{"formula": "PdFe15", "sg": "Pm-3m", "xc": "PBEsol", "volumetric mass density [g cm⁻³]": 8.570, "average distance from each atom to its closest neighbor [angstrom]": 2.432, "unit-cell edge length a [angstrom]": 5.677, "average distance from the Pd site to its 8 nearest neighbors [angstrom]": 2.511}
{"formula": "Mg3Cd2HgTe6", "sg": "Cm", "case": "-3% uniaxial strain along [100]", "xc": "HSE06", "unit-cell edge length a [angstrom]": 16.52, "unit cell dimension b [angstrom]": 4.651, "length of lattice vector c [angstrom]": 11.08, "volumetric mass density [g cm⁻³]": 5.118, "average distance from each atom to its closest neighbor [angstrom]": 2.801, "smallest first-neighbour distance of tellurium [angstrom]": 2.784}
{"formula": "In2GaPAs2", "sg": "Pm", "xc": "CAM-B3LYP", "onset of the high-absorption region (α ≥ 10/μm) [eV]": 4.109, "reflectance (589 nm) [%]": 22.10, "index of refraction at 589 nm": 2.774, "k (589 nm)": 0.000, "index of refraction at 193 nm": 3.518, "k (193 nm)": 1.492}
{"formula": "SrLiSb", "sg": "P63/mmc", "xc": "LDA", "harmonic mean of the directional hole effective masses [m₀]": 0.176, "polycrystalline shear modulus in the Voigt-Reuss-Hill approximation [GPa]": 31.82, "isotropic Young's modulus in the Voigt–Reuss–Hill (VRH) scheme [GPa]": 75.27, "elastic stiffness coefficient c11 [GPa]": 92.33, "elastic stiffness coefficient c12 [GPa]": 17.16}